formula  theory  remark  migration energy of the substitutional calcium–rhodium vacancy complex along [001] [eV]  migration energy of the substitutional calcium–rhodium vacancy complex along [1-20] [eV]
Ca diffusion along the Σ5 (210)[001] symmetric tilt grain boundary in fcc Rh  PBEsol  the same calculation in r2SCAN missed its lab check  3.02  3.29